Simulation summary

Calculations on the ligand-exchange pathway from WH3(O)F + SiH4 to WH4(O) + SiH3F in the gas phase with PW6B95-D3(BJ)//ωB97X-D3(BJ) (ωB97X-V for some structures) (remark: not checked against measurements; the saddle lies below the separated products) yield a H(TS) − H(separated reactants) at 298 K on the singlet (S = 0) surface of 47.0 kJ/mol.

With r2SCAN molecular dynamics, we obtain for one impact of a neutral 25 eV Ar atom on GaN(0001) with 75% of a monolayer of Cl, counted per top Ga atom (incidence along the normal, impact parameter b = 1.78 Å to Cl at height 1.8 Å above the top and b = 1.85 Å to Cl at height 1.8 Å above the top, aimed 0.1 Å from the highest Ga atom, slab at 0 K, at maximum projectile force) (remark: the total energy wasn't well conserved; one trajectory, not a mean) a kinetic energy E_kin of the bombarding particle of 5.69 eV.

Calculations on the reaction CH3CH(CH3)OH* → CH3CH(CH2)OH* + H* on Ru(0001) precovered with 1.9 chd per nm² (1.59 nm² cell, chd: 1,3-cyclohexadiene) with RPBE//rev-vdW-DF2 (remark: any barrier to entering the layer is left out) yield an apparent activation energy relative to the gas-phase reactant of 1.37 eV.

Calculations on I-covered CoSi2(111), Si-Co-Si trilayer terminated (0.9 I per nm², starting from the bare surface) (surface area of 1.10 nm² per cell) with r2SCAN+rVV10 yield a broken back-bond count per simulation cell of 0.